In3Al2P3As2 (R3m) by PBEsol (remark: doubtful) -> static k value 13.4